Computed values

According to r2SCAN meta-GGA, YCoIrSi2 in I-4m2 has a volume of 16 Å³ per atom.